DFT results

| Crystal | Symmetry | Method | Result |
|---|---|---|---|
| HfPt₅P | P4/mmm, no. 123 | DFT (r2SCAN) | states at the Fermi level 0.35 per eV per atom |
| NaTl₃Mo₂O₈ | P-3m1, no. 164 | r2SCAN + spin-orbit coupling | valence spin splitting 0.00 meV; valence spin splitting coefficient α 0.00 eV Å; conduction spin splitting 0.00 meV; conduction spin splitting coefficient α 0.00 eV Å |